Calculated properties

| formula | space group | method | result |
|---|---|---|---|
| lead bromide iodide | Pnma, #62 | r2SCAN+rVV10 | ε_s 59 |
| SnAgPd2 | Fm-3m, #225 | r2SCAN | density 10.92 g/cm3; E_hull (compound itself excluded from the hull) 18 meV/atom; cohesive energy E_c 3.96 eV/atom; Fermi-level density of states 0.36 per eV per atom |